Calculations on BiAlF$_{6}$ (R$\bar{3}$) (P = 16 GPa) with vdW-DF3-opt2 yield an average volume per atom of 11.0 Å³/atom. With optB88-vdW, we obtain for Ni$_{5}$Al$_{3}$ (Cmmm) (+1% isotropic strain within the (010) plane) an average volume per atom of 11.8 Å³/atom. With DFT-PBEsol, we obtain for PtAu$_{5}$ (C2/m) (P = 12 GPa) an average volume per atom of 15.8 Å³/atom. With HISS, we obtain for Rb2CrBr4 (I4/mmm) an average volume per atom of 35.0 Å³/atom. With DFT-PBEsol, we obtain for Mg$_{2}$CdZnO$_{4}$ (R3m) ([0001] axis strained uniaxially by +1%) an average volume per atom of 10.4 Å³/atom. With AM05, we obtain for HfTaNb (I4mm) an average volume per atom of 18.8 Å³/atom. Calculations on Hf$_{2}$CrMn$_{3}$ (R$\bar{3}$m) with DFT-PBEsol yield an average volume per atom of 13.8 Å³/atom. Calculations on CaS$_{3}$ (Aea2) with r²SCAN+D3(BJ) yield an average volume per atom of 21.8 Å³/atom. With CHGNet 0.3.0 (machine-learned potential), we obtain for rock salt LaO an average volume per atom of 17.4 Å³/atom. Calculations on CdIn$_{2}$SiO$_{6}$ (R3) (+0.75% isotropic strain within the (0001) plane) with PET-OMAD-S (machine-learned potential) yield an average volume per atom of 11.5 Å³/atom. Calculations on ordered LaAl$_{1.5}$Ga$_{0.5}$ (Pmm2) with r²SCAN+D3(BJ) yield an average volume per atom of 24.8 Å³/atom. Calculations on ordered HgS$_{0.6}$Se$_{0.4}$ (R3m) with Stillinger-Weber (force field) yield an average volume per atom of 26.3 Å³/atom.